| formula | space group | case | theory | remark | result |
|---|---|---|---|---|---|
| Co$_3$Ni | I4/mmm | Zn-for-Co substitution (site 2 of 2), 1 of 24 replaced | r2SCAN | - | unit-cell edge length a 3.528 Å; unit cell dimension c 6.911 Å; average nearest-neighbor distance at the 12-coordinate dopant site 2.515 Å; ΔV$_{atom}$/V$_{atom}$ 0.632 % |
| IrCo$_2$Cu$_2$Al$_5$ | C2/m | (010) surface, 6.0 Å slab | BLYP | - | density of states within about 0.2 eV of the Fermi energy 0.511 states/eV per atom |
| Pd$_2$Cd$_5$In | P3m1 | - | r2SCAN | - | heat of formation -0.27 eV per atom |
| SrB$_2$MnO$_6$ | R$\bar{3}$ | neutral Sr vacancy, pure-element reservoirs, 40-atom supercell | SCAN+rVV10 | doubtful: it includes the strain energy of another functional's geometry | energy of formation 11.53 eV |